Crystal, Symmetry, System, Method, Remark, Result, measured
SnHgSeTe, Pmm2, -, PET-MAD-S 1.6 (machine-learned potential), -, frequency of the lowest Γ-point optical mode (negative values denote imaginary frequencies) 38.55 1/cm, -
Ta2Nb3N5, P-6m2, -, PBE, -, frequency of the lowest Γ-point optical mode (negative values denote imaginary frequencies) 89.16 1/cm, -
CsRbSnCl6, F-43m, -, SevenNet-l3i5 (machine-learned potential), -, frequency of the lowest Γ-point optical mode (negative values denote imaginary frequencies) 20.06 1/cm, -
CdHgZn2S4, P3m1, -1% biaxial strain in the (10-10) plane, SevenNet-l3i5+D3(BJ) (machine-learned potential), -, frequency of the lowest Γ-point optical mode (negative values denote imaginary frequencies) 28.09 1/cm, -
InSc₂AlN₄, P4̄m2, -, PBEsol, -, frequency of the lowest Γ-point optical mode (negative values denote imaginary frequencies) 101.7 1/cm; average high-frequency dielectric constant 6.495; n_∞ (orientational average) 2.549, -
WPb2, P6222, -, r2SCAN, -, frequency of the lowest Γ-point optical mode (negative values denote imaginary frequencies) 37.92 1/cm, -
cubic perovskite magnesium titanate, -, under an applied pressure of 8 GPa, PBEsol, -, frequency of the lowest Γ-point optical mode (negative values denote imaginary frequencies) -248.5 1/cm, -
TaNbP₂, P6̄m2, -, PET-MAD-S 1.6 (machine-learned potential), -, frequency of the lowest Γ-point optical mode (negative values denote imaginary frequencies) 173.3 1/cm, -
VMo₃Ge₄Si₄, Imm2, -, SevenNet-0 (machine-learned potential), -, frequency of the lowest Γ-point optical mode (negative values denote imaginary frequencies) 93.98 1/cm, -
Al₃P₂As, P3m1, uniaxial strain ε = -0.75% along [0001], SevenNet-0 (machine-learned potential), -, frequency of the lowest Γ-point optical mode (negative values denote imaginary frequencies) 83.62 1/cm, -
thorutite (thorium titanate), -, uniaxial strain ε = +1% along [001], r2SCAN, -, frequency of the lowest Γ-point optical mode (negative values denote imaginary frequencies) 113.4 1/cm, -
SiO2, P6222, -, r2SCAN, -, frequency of the lowest Γ-point optical mode (negative values denote imaginary frequencies) -74.08 1/cm; average high-frequency dielectric constant 2.274; n_∞ (orientational average) 1.508; linear birefringence (e-ray index minus o-ray index) 0.007, "refractive index = 1.54 (high (β) quartz, at 589 nm, average over directions, high-temperature form), size of the birefringence = 0.007 (high quartz, at 589 nm); SiO2 (amorphous): electronic permittivity = 2.25"
Pb₃MgO₄, P4/mmm, -, r2SCAN+rVV10, -, frequency of the lowest Γ-point optical mode (negative values denote imaginary frequencies) -380.7 1/cm, -
TaRe, Cmmm, +1% uniaxial strain along [010], PBEsol, -, frequency of the lowest Γ-point optical mode (negative values denote imaginary frequencies) 142.3 1/cm, -
NbMoS₄, P6̄m2, "(0001) biaxial strain, ε_∥ = +3%, ε_⊥ = 0", PBE+D3(BJ), -, frequency of the lowest Γ-point optical mode (negative values denote imaginary frequencies) 25.35 1/cm, -
Ti₁₂In₂TlSn, P6̄m2, -, MACE-MPA-0 (machine-learned potential), -, frequency of the lowest Γ-point optical mode (negative values denote imaginary frequencies) 65.89 1/cm, -
matlockite-type BaFCl, -, -, r2SCAN, -, frequency of the lowest Γ-point optical mode (negative values denote imaginary frequencies) 82.52 1/cm, -
GaInSb₂, C2/m, -, PBE, -, frequency of the lowest Γ-point optical mode (negative values denote imaginary frequencies) 19.18 1/cm, -
GeHf₂O₆, C222, (100) in-plane biaxial strain of +0.5%, PBE, -, frequency of the lowest Γ-point optical mode (negative values denote imaginary frequencies) 18.55 1/cm; average high-frequency dielectric constant 2.631; n_∞ (orientational average) 1.622, -
ScGa₂AlSe₆, R3, -, LDA, -, frequency of the lowest Γ-point optical mode (negative values denote imaginary frequencies) 72.50 1/cm, -
TiSi₃C₄, P3m1, -, GFN1-xTB (tight binding), -, frequency of the lowest Γ-point optical mode (negative values denote imaginary frequencies) 106.0 1/cm, -
AlAg₃, Pm3̄m, -, EAM (force field), -, frequency of the lowest Γ-point optical mode (negative values denote imaginary frequencies) 107.4 1/cm, -
HgAgO, F4̄3m, -, PBE, -, frequency of the lowest Γ-point optical mode (negative values denote imaginary frequencies) 94.21 1/cm, -
Mn₃NCl₃, Pm3̄m, -, PET-OMat-S (machine-learned potential), -, frequency of the lowest Γ-point optical mode (negative values denote imaginary frequencies) -196.6 1/cm, -
ScInN₂, P4/mmm, -, PBEsol, -, frequency of the lowest Γ-point optical mode (negative values denote imaginary frequencies) 150.3 1/cm, -
GaSbSeTe₂, Imm2, -, PET-MAD-S 1.6 (machine-learned potential), -, frequency of the lowest Γ-point optical mode (negative values denote imaginary frequencies) -31.44 1/cm, -
InAl2, P-3m1, -, SevenNet-l3i5 (machine-learned potential), doubtful: it relaxed to a cell whose proportions differ from the given one's by over 8%, frequency of the lowest Γ-point optical mode (negative values denote imaginary frequencies) 39.25 1/cm, -
BaAlGe, P6̄m2, -, PBEsol, doubtful: the smearing may have much effect on the result, frequency of the lowest Γ-point optical mode (negative values denote imaginary frequencies) 55.75 1/cm, -
InN, F-43m, "-2.4% biaxial strain in the (001) plane, other dimensions held", PBE, -, frequency of the lowest Γ-point optical mode (negative values denote imaginary frequencies) 466.1 1/cm, -
BaMnPbSb, Imm2, -, MACE-MPA-0 (machine-learned potential), -, frequency of the lowest Γ-point optical mode (negative values denote imaginary frequencies) 13.84 1/cm, -
D022 tantalum trialuminide, -, uniaxial strain ε = +1% along [001], PBE, -, frequency of the lowest Γ-point optical mode (negative values denote imaginary frequencies) 152.5 1/cm, -
Cd2SSe, P-4m2, -2% uniaxial strain along [100], PBE, -, frequency of the lowest Γ-point optical mode (negative values denote imaginary frequencies) 45.97 1/cm, -